Simulation summary

A (010)-oriented surface of YGe3 (#63) was studied in DFT-r2SCAN, where its E_surf equals 1.0 J/m².
Within DFT-PBEsol, Hf4NbC4N (Cm) is found to have a heat of formation of -1.1 eV per atom.
Rb4Sc3Sb3Se8 (P-3m1) was studied in DFT-HSE06, where its calculated band-gap energy equals 0.9 eV.
NbBa2TlO6 (#225) was studied in DFT-r2SCAN, where its cell volume per atom equals 15 Å3/atom.
CuNi2Si (#139) was studied in DFT-r2SCAN, where its magnetic moment equals 0.0 μ_B/atom.
Ca3TeO6 (R-3) was studied in DFT-r2SCAN, where its mass density equals 4.07 g/cm³, its E_hull (compound itself excluded from the hull) equals -75 meV/atom and its cohesive energy equals 5.18 eV per atom.
A (001)-oriented surface of Cu3KO4 (#123) was studied in r2SCAN+U+rVV10, where its E_surf equals 0.4 J/m².
Within DFT-r2SCAN, Ir2LaO6 (#162) is found to have a mass density of 8.38 g/cm³, an E_hull (compound itself excluded from the hull) of 56 meV/atom and a cohesive energy of 5.57 eV per atom.
Sc2O2Se (#62) was studied in DFT-r2SCAN, where its magnetic moment equals 0.0 μ_B/atom.
SnPd3K2Se6 (#166) was studied in DFT-r2SCAN, where its heat of formation equals -0.7 eV per atom.
A (001)-oriented surface of V2MnO7 (#4) was studied in r2SCAN+U, where its E_ads(H2O) on a metal or metalloid ion equals -1.35 eV, its E_ads(NH3) on a metal or metalloid ion equals -1.96 eV and its cation-site adsorption energy of H2O relative to that of NH3 equals 0.61 eV.
Within DFT-r2SCAN, chantalite (CaAl2SiO8H4) is found to have a magnetic moment of 0.0 μ_B/atom.
A (010)-oriented surface of Nb2Sr7O12 (#13) was studied in DFT-r2SCAN, where its non-dissociative H2 adsorption energy with the r2SCAN functional equals -0.14 eV.
LaIr3 (R-3m) was studied in DFT-r2SCAN, where its magnetic moment equals 0.0 μ_B/atom.
Within DFT-r2SCAN, Sn12GdSr2KO16 (#143) is found to have a heat of formation of -1.8 eV per atom.
rock-salt scandium monosulfide (#225) was studied in DFT-r2SCAN, where its mass density equals 3.62 g/cm³, its E_hull (compound itself excluded from the hull) equals 16 meV/atom, its cohesive energy equals 5.60 eV per atom and its electronic density of states at the Fermi level N(E_F) equals 0.51 per eV per atom. When ScS (Fm-3m) is measured, the density is 3.66 g/cm³ (x-ray).